First-principles data

Formula & Symmetry & System & Theory & Electronic density of states near the Fermi level (within about 0.2 eV) [states/eV per atom] \\
\hline
(110) monoclinic W$_5$Re$_2$ surface & C2/m & 12.9 Å thick & DFT (PBE) & 0.860 \\